Task: estimate the HSE06 on r²SCAN geometries result for an In atom (bonded to 6 O; 3.18 Å from the defect) at interstitial H (charge +1; as a hydroxyl; nearest metals Zn at 2.4 Å, In at 2.6 Å, Ga at 2.6 Å, In at 2.8 Å and In at 2.9 Å) in a-InGaZnO4 model prepared by cooling at 270 K/ps (remark: such values missed their lab check, which had only other elements; a learned potential made the glass).
Answer: indium-115 quadrupolar coupling C_Q 280 MHz